| compound | space group | functional | remark | net spin moment [μB per atom] |
|---|---|---|---|---|
| BaHfGe₂O₇ | P2₁/c, No. 14 | r2SCAN | - | 0.00 |
| PbLa₂S₄ | Fd-3m, No. 227 | r2SCAN | - | 0.00 |
| Ra₂P₂S₆ | P-1, No. 2 | r²SCAN+rVV10 | - | 0.00 |
| BaLaSiN₃ | Cmce, No. 64 | r²SCAN+rVV10 | - | 0.00 |
| Hf₃GeN₂ | P6₃/mmc, No. 194 | r2SCAN | - | 0.00 |
| Hf₄Mo₄Re₃Cu | P3m1, No. 156 | r2SCAN | - | 0.00 |
| CoNi₇Si₈ | P-1, No. 2 | r2SCAN | - | 0.00 |
| CaBe₂Al₂N₄ | P-3m1, No. 164 | r2SCAN | - | 0.00 |
| MgNiTi₃SnO₁₀ | P-1, No. 2 | HSE06 | the magnetic order is undecided | 0.12 |
| EuGa₁₄SiAs₁₆ | I-42m, No. 121 | r2SCAN | the magnetic order is undecided | 0.22 |
| Sr₂Ca₃V₃O₁₃ | P-1, No. 2 | r²SCAN+rVV10 | - | 0.00 |
| Sc₆Sn₇Cl₃₂ | P-3, No. 147 | r²SCAN+rVV10 | - | 0.00 |